Calculated properties

Task: estimate the r²SCAN result for the (110) face of Ru-Ga-Al compound RuGaAl (Fdd2).
Answer: γ_surf 2.00 J m-2

Task: estimate the r²SCAN result for the (100) face of niobium germanide NbGe (P2₁3).
Answer: work function φ 4.08 eV

Task: estimate the r²SCAN result for the (20-1) face of calcium lanthanum germanide Ca₇La₄Ge₆ (C2/m).
Answer: γ_surf 0.73 J m-2

Q: What does HSE give for ZnGaPS (Pmn21)?
A: The calculated band-gap energy is 2.85 eV.